Computed values

[HSEsol] trigonal ScAl2B3N6 [P31m] (remark: doubtful: it includes the strain energy of another functional's geometry): E_mix (ref. AlBN2 and ScBN2, both P3m1) = 8.647 meV per atom